Computed values

| crystal | symmetry | functional | enthalpy of formation [eV/atom] |
|---|---|---|---|
| LaNi2B2C | I4/mmm, no. 139 | r2SCAN | -0.5 |